SrTaNO2 [#26], +2% uniaxial strain along [010]; HSE (remark: doubtful: two programs disagree under PBEsol); extinction coefficient at 193 nm: 0.982
ordered Cs2PbCl2I0.5Br1.5 [#38]; DD-RSH-CAM (remark: doubtful); extinction coefficient at 193 nm: 0.928
CuAl3In2Se8 [P-4]; GGA-PBEsol; extinction coefficient at 193 nm: 2.204
CdSnBe2Te4 [C2]; GGA-PBEsol; extinction coefficient at 193 nm: 2.349
cubic KNbO3, +0.5% uniaxial strain along [001]; HSE (remark: doubtful: two programs disagree under PBEsol); extinction coefficient at 193 nm: 1.233
BeCd3TeS3 [Amm2]; GGA-PBEsol; extinction coefficient at 193 nm: 1.991
Au [Fm-3m]; GGA-PBEsol; extinction coefficient at 193 nm: 1.383
PtZr2S3Se3 [R3]; EV93; extinction coefficient at 193 nm: 1.653; long-wavelength refractive index (mean over directions): 3.381